Calculated properties

Calculations on silicon at a Σ5 coincidence-site-lattice symmetric tilt boundary in fcc Al, (210) plane and [001] tilt axis (solute in place of Al, solute density per area 1.12 nm⁻²) with r²SCAN + Landauer transport (remark: this method missed its lab check on pure metals' clean boundaries; may not be converged) yield a specific resistance added to the clean boundary's of 0 fΩ m², a specific resistance of 0.436 fΩ m², a mean electron reflection probability of 38.1 % and a Landauer conductance per area of 0.8740 ×10¹⁵ S/m².